Computed values

- β-trisilicon tetranitride, O interstitial neighboring an O interstitial, charge -1, C1 symmetry, atom: the defect's O with the shorter distance to its nearest Si, with 2 Si as neighbours: r2SCAN meta-GGA angle between two O–Si bonds at the central oxygen atom 110 °
- diamond cubic elemental silicon (Fd-3m), O interstitial, charge 0, C2 symmetry, atom: the defect's O, with 2 Si as neighbours: r2SCAN meta-GGA angle between two O–Si bonds at the central oxygen atom 170 °